Simulation summary

- interstitial O in a stack of amorphous Al2O3 between Mo(110) electrodes with 6.2 more O per nm², 6.2 Å from the electrode's outer plane at interface 1, in the amorphous Al2O3, 8.9×10¹³ per cm²: LAK (remark: one site in one model; includes a wider rearrangement of the stack; a lone defect's would differ; only one void was searched; not checked against measurements) E_f(EF,electrode) relative to molecular O2 -3.69 eV
- the gas-phase dissociative ionization e⁻ + C6H5F → Ph + F⁺ + 2 e⁻, parent molecule: fluorobenzene: ωB97M-V//ωB97X-D3(BJ) thermodynamic threshold energy at 0 K 22.95 eV
- aqueous Si(NH2)2-NH in the ring Si(NH2)2NH(SiH2NH), starting species, no attack yet on the dash-marked bond: ωB97M-V/SMD//B3LYP-D4 bond order (Wiberg) of the Si–N linkage to the departing fragment 0.72, q_IAO(central Si) 1.74 e, IAO partial charge of the leaving nitrogen atom -1.22 e, HOMO level -9.117 eV, LUMO level (possibly a diffuse orbital) 0.886 eV
- two-atom system of uncharged Fe and Pd in free space, lowest electronic state found, unrestricted calculation: scalar-relativistic LDA (remark: unlike r2SCAN's) number of excess majority-spin electrons at a distance of 1.4 Å 2
- 4-layer WSe2 with AbA BcB CbC AcA stacking, registry given bottom first, anions in caps: r²SCAN+rVV10 (remark: not checked against measurements) valence band maximum at the Γ point with respect to the top-surface vacuum level -5.046 eV, VBM weight on layer 1 from the bottom 9 %, VBM weight on layer 2 from the bottom 41 %, VBM weight on layer 3 from the bottom 41 %, VBM weight on layer 4 from the bottom 9 %, energy of the conduction band bottom at 0.53 of the Γ-to-K line with the top-side vacuum level set to zero -3.768 eV
- the reaction HCl* → Cl* + H* on Co/Si-terminated CoSi2(110): harmonic transition-state theory on r²SCAN+rVV10//rev-vdW-DF2 (remark: the same calculation in rev-vdW-DF2 missed its lab check on barriers) log10 of the forward rate coefficient in s⁻¹ at 200 °C 11.6, log10 of the forward rate coefficient in s⁻¹ at 300 °C 11.6, log10 of the forward rate coefficient in s⁻¹ at 400 °C 11.6, log10 of the reverse rate constant in s⁻¹ at 300 °C, per site at unit coverages 1.5, log10 γ at 300 °C, γ = reaction probability per gas-surface collision -0.2
- gas-phase reaction Rh(EtCp)(cod) → Rh(cod) + EtCp, cod: 1,5-cyclooctadiene: r²SCAN+rVV10//PBE0-D3(BJ) (remark: not checked against measurements) reaction enthalpy at 298 K 383.6 kJ mol⁻¹
- InGaZnO4 in a low-density amorphous state at 4.75 g/cm³, O atom (bonded to 2 In and 2 Zn at 2.02 to 2.20 Å), quenched, defect-free, sample ID 7: HSE06 on r²SCAN geometries (remark: such values missed their lab check; a learned potential made the glass) ¹⁷O quadrupolar coupling constant C_Q 2.21 MHz